Computed values

a collision-limit estimate on ωB97M-V//PBE0-D3(BJ) with Lindemann falloff run on gas-phase reaction Al(EtCp)(CH3)2 → Al(CH3)2 + EtCp (remark: not checked against measurements) finished: log₁₀ k_ub (s⁻¹), upper bound at T = 300 °C and p(N2) = 100 Pa = -11.3
HSE06 run on Ga dangling bond (backed by three N) with added F near the interface of Al2SiO5 on GaN(0001), interface 1 (Al2SiO5 on Ga-polar GaN(0001)), 0.8 Å into the GaN (remark: one site in one model; the site was built around H, so may be tight; a lower structure may be missing; the passivant also bonds to other atoms; not checked against measurements) finished: binding energy (positive if bound) relative to interstitial F 5.1 Å into the GaN (Fermi level at the VBM of GaN) = 0.38 eV, binding energy (positive if bound) relative to interstitial F 5.1 Å into the GaN (Fermi level at mid-gap of GaN) = 3.65 eV, binding energy (positive if bound) relative to interstitial F 5.1 Å into the GaN (Fermi level at the CBM of GaN) = 3.36 eV
r2SCAN+rVV10 run on (10-10) slab in vacuum with 2 cation layers cleaved from bulk wurtzite GaN (space group P6_3mc), adsorbate-free (remark: this method missed its lab check; the film left that phase as it relaxed, and what it became depends on the search) finished: expansion (+) or contraction (−) of the 1–2 cation layer spacing relative to bulk (numbering starts at the outermost layer, both faces averaged) = -5.0 %
rev-vdW-DF2 run on Ru_6 on a bare (110)-oriented rutile TiO2 substrate, without surface reaction (remark: the same calculation in r2SCAN+rVV10 missed its lab check; depends on the slab's thickness; the flat form isn't level) finished: energy of the heaped or upright form less the flat-lying form = -2.61 eV
optB88-vdW//r2SCAN+rVV10 run on clean (111) surface of copper, inhibitor layer of methanesulfonic acid (bound by MeSO3H → CH3SO3* + ½ H2), lateral cell area: 1.48 nm² (remark: r2SCAN+rVV10 missed its lab check on layers' densities and losses) finished: maximum coverage before sites run out or added molecules gain over 0.8 eV less than the first = 5.4 molecules per nm²
r2SCAN run on F on O's site in amorphous In-Ga-Zn oxide (In:Ga:Zn = 10:1:1), charge -1, as a fluoride ion, with two electrons trapped near it, with F bonded to In at 2.31 Å, In at 2.32 Å, In at 2.34 Å (remark: a learned potential made the glass; the ion has left its site, so it's more like an interstitial near a neutral vacancy; in a larger cell the conduction band may take its electrons) finished: highest harmonic wavenumber of the defect with the host atoms frozen = 298 cm⁻¹, Bader charge of that F = -0.82 e
r2SCAN run on amorphous In-Ga-Zn-O (In:Ga:Zn = 2:1:1), Zn atom (bonded to 5 O; to 4 O without the defect; 3.22 Å from the defect) at an O vacancy (charge 0; the missing O was bonded to 3 In and 1 Ga; nearest metals In at 1.5 Å, In at 1.9 Å, Ga at 2.4 Å, In at 2.8 Å and Zn at 3.2 Å) (remark: not checked against measurements; a learned potential made the glass; includes a lasting rearrangement of the glass; with the core hole its sign may differ) finished: initial-state chemical shift of the Zn 1s binding energy from its mean in the defect-free film = -0.06 eV, change in the atom's initial-state Zn 1s binding energy on introducing the defect = -0.29 eV
PBEsol run on C14 Laves phase KAu2 (P63/mmc), r2SCAN structure finished: ρλ along the a axis at constant λ = 20.2 ×10⁻¹⁶ Ω m², ρ₀λ product along c (constant mean free path approximation) = 20.8 ×10⁻¹⁶ Ω m², ρλ (constant λ, from direction-averaged σ) = 20.4 ×10⁻¹⁶ Ω m²